Q: What does PET-OMat-S (machine-learned potential) give for trigonal RuCo2Si6 (P-3m1) (under 10 GPa)?
A: The average volume per atom is 13 Å³/atom.

Task: estimate the PET-MAD-S 1.6 (machine-learned potential) result for trigonal ordered AlP0.375As0.25Sb0.375 (P3m1).
Answer: Hill-averaged shear modulus G_H 35.76 GPa, isotropic Young's modulus in the Voigt–Reuss–Hill (VRH) scheme 90.66 GPa, second-order elastic constant C11 113.2 GPa, second-order elastic constant C12 44.11 GPa, second-order elastic constant C13 32.46 GPa and second-order elastic constant C33 141.7 GPa